Simulation summary

PBEsol gives the (110) surface of intermetallic MnFeNi2 (space group Pmmm) (4.0 Å thick) (remark: not the ground state) a surface energy σ of 2.4 J/m².
LAK predicts that a sheet of Bi4Sb2Te4S5 (remark: doubtful: it includes the strain energy of another functional's geometry) has a heat of formation of -0.2 eV/atom.
MACE-MPA-0 (machine-learned potential) gives FeNiSe2 (space group P-3m1) an elastic stiffness c44 of 23.16 GPa, a Poisson's ratio (Voigt–Reuss–Hill average) of 0.360, a polycrystalline P-wave velocity of 3.517 km s⁻¹, a polycrystalline shear wave velocity of 1.646 km s⁻¹ and a θD from the mean sound velocity of 219.8 K.
rev-vdW-DF2 gives SnPt3S2Se6 (space group P2/m) (remark: doubtful: it includes the strain energy of another functional's geometry) a heat of formation of -0.4 eV/atom.